First-principles data

cyclo[CH2CH2CH2CH2CHCH] adsorbed on the mixed Mo/Si termination of tetragonal-phase MoSi2(110) was studied in r²SCAN+rVV10//rev-vdW-DF2 (remark: the same calculation in rev-vdW-DF2 missed its lab check on binding energies), where its adsorption Gibbs free energy ΔG_ads(T, p) at T = 200 °C and p = 10 Pa, harmonic approximation equals -0.18 eV, its adsorption Gibbs free energy ΔG_ads(T, p) at T = 300 °C and p = 10 Pa, harmonic approximation equals 0.11 eV and its adsorption Gibbs free energy ΔG_ads(T, p) at T = 400 °C and p = 10 Pa, harmonic approximation equals 0.40 eV.
Within r²SCAN+rVV10//rev-vdW-DF2, SiCl2F2 adsorbed on Si-terminated ZrSi2(021) (axes c < a < b) (remark: the same calculation in rev-vdW-DF2 missed its lab check on binding energies) is found to have an adsorption Gibbs free energy ΔG_ads(T, p) at T = 200 °C and p = 10 Pa, harmonic approximation of 0.88 eV, an adsorption Gibbs free energy ΔG_ads(T, p) at T = 300 °C and p = 10 Pa, harmonic approximation of 1.11 eV and an adsorption Gibbs free energy ΔG_ads(T, p) at T = 400 °C and p = 10 Pa, harmonic approximation of 1.34 eV.